DFT results

With HSE06 hybrid DFT, we obtain for ZnCuAgSiTe$_{4}$ (space group I$\bar{4}$) a maximum directional lattice thermal conductivity κ$_{lat}$ at T = 300 K with the HSE06 hybrid functional of 3.03 W m⁻¹ K⁻¹.
With HSE06 hybrid DFT, we obtain for Al2SiTe (space group I-42d) a maximum directional lattice thermal conductivity κ$_{lat}$ at T = 300 K with the HSE06 hybrid functional of 16.40 W m⁻¹ K⁻¹.
Calculations on Al$_{2}$BeSiN$_{4}$ (space group I$\bar{4}$2m) with HSE06 hybrid DFT yield a maximum directional lattice thermal conductivity κ$_{lat}$ at T = 300 K with the HSE06 hybrid functional of 126.75 W m⁻¹ K⁻¹.
With HSE06 hybrid DFT, we obtain for MoSc$_{6}$O$_{12}$ (space group R$\bar{3}$) a maximum directional lattice thermal conductivity κ$_{lat}$ at T = 300 K with the HSE06 hybrid functional of 5.45 W m⁻¹ K⁻¹.
With HSE06 hybrid DFT, we obtain for Sc$_{2}$O$_{2}$S (space group P$\bar{3}$m1) a maximum directional lattice thermal conductivity κ$_{lat}$ at T = 300 K with the HSE06 hybrid functional of 15.99 W m⁻¹ K⁻¹.